DFT results

transition-state theory on ωB97M-V//r2SCAN+rVV10 run on non-crystalline SiO₂ with 4.1 surface OH groups per square nanometer, reaction O-H* + HfCl4 → O-HfCl3* + HCl at a full inhibitor layer of 1,2,4-triazole (bound by triazole + OH* → C2H2N3* + H2O; 3.4 per nm²), 10 Pa gas pressure, 1.45 nm² cell (remark: not checked against measurements; one patch of a glass that a learned potential made; the slab has a lower form; with estimated vibrations) finished: log10 of the first-order rate constant for reaction of the adsorbed species, in s⁻¹, at 250 °C = -10.8